Computed values

1. Li2CrOF5 (Cm): hybrid DFT (HSE06) atomic volume 11.4 Å3/atom
2. TiNbRuAl5 (P4/mmm): DFT (r2SCAN) atomic volume 15.3 Å3/atom
3. LiCdGaTe3 (Cm): DFT (PBEsol) atomic volume 30.8 Å3/atom
4. RhAl5 (I4/mcm): DFT (PBEsol) atomic volume 16.3 Å3/atom